orthorhombic BiCoMnO5 in Pbam, orthorhombic; r2SCAN+U; maximum local magnetic moment 2.57 μB; spontaneous magnetization 0.00 T; E(lowest non-FM order) − E(FM) -5 meV per magnetic atom
monoclinic AlHfBO5 in C2/c, monoclinic; r2SCAN; formation energy per atom -3.2 eV/atom
monoclinic Co2Sn5 in C2/c, monoclinic; r2SCAN; bulk modulus 94 GPa
monoclinic AgNi2PdO4 in C2/m, monoclinic, double counting: fixed, bands: r2scan, kelvin: 600; r2SCAN+DMFT at 600 K with a fixed double counting, paramagnetic, with an assumed rate for phonons; electrical resistivity ρ of the paramagnetic phase at 600 K from DMFT 126 μΩ·cm
orthorhombic Cs2BiSb in P212121, orthorhombic, temperature: 300; Boltzmann equation in the hybrid HSE06; HSE06 lattice thermal conductivity κ_lat at room temperature, averaged over x, y and z 0.23 W m-1 K-1; HSE06-BTE phonon thermal conductivity at room temperature, minimised over all directions 0.18 W m-1 K-1; ratio of κ_L along the most conductive direction to that along the least conductive at room temperature (Boltzmann transport, HSE06) 1.81; phonon ⟨Γ/ω⟩ at room temperature (HSE06, BTE) 4.55 %; off-diagonal fraction κ_OD/κ_L at room temperature from phonon Boltzmann transport at the HSE06 level 24.40 %
rhombohedral AgSbTe3 in R3m, rhombohedral; r2SCAN+D4; single-layer E_vac − E_VBM (E_vac − E_F for a metal) 5.26 eV; vacuum level offset ΔE_vac between the two sides of an isolated layer 0.91 eV; calculated bandgap difference ΔE_g (isolated layer minus bulk crystal) 0.00 eV; 2D magnetization M_2D of a freestanding layer 0 μB per nm²; energy of exfoliation 43.1 meV/Å²
rhombohedral AlSiS3 in R-3, rhombohedral, temperature: 300; Boltzmann equation in r2SCAN+rVV10; average lattice thermal conductivity at room temperature (r2SCAN+rVV10) 13.4 W m-1 K-1; r2SCAN BTE phonon thermal conductivity κ_ph in the direction of poorest heat conduction at room temperature 2.71 W m-1 K-1; lattice thermal conductivity anisotropy ratio κ_max/κ_min at room temperature (BTE, r2SCAN) 6.92; mean relative spectral width of the phonon modes at room temperature from Boltzmann transport theory at the r²SCAN level 1.11 %; r2SCAN BTE coherent share of κ_lat at room temperature 1.82 %
hexagonal TiNb3O6 (0001) in P6322, hexagonal; r2SCAN; ionization potential 3.4 eV
hexagonal Co2P (1 1 -2) in P-6, hexagonal; r2SCAN; γ_surf 1.7 J/m²
tetragonal NbMo3N in P4/nmm, tetragonal, spin-orbit: if heavy; r2SCAN; ρ(300 K) for 8 nm × 8 nm wire (r2SCAN, SOC-corrected where applicable) 27.3 μΩ·cm
orthorhombic Mn3HF5 in Cmmm, orthorhombic; r2SCAN+U; formation energy per atom -2.4 eV/atom
Ag3PTe4 in Pmn21; r2SCAN+rVV10 with independent particles and HSE06's gap, at long wavelengths; long-wavelength birefringence in the independent-particle approximation 0.117; static refractive index in the independent-particle approximation 3.38
rhombohedral Mg3VS4 in R-3m, rhombohedral; r2SCAN+rVV10; formation energy per atom -1.6 eV/atom
rhombohedral CuBS2 in R3c, rhombohedral; r2SCAN; bulk modulus 48 GPa
Ag3Cu3Ta2Te8 in R3m; r2SCAN; formation energy per atom -0.3 eV/atom
cubic Mg4As2Te (2 1 1) in Fd-3m, cubic; r2SCAN; γ_surf 0.7 J/m²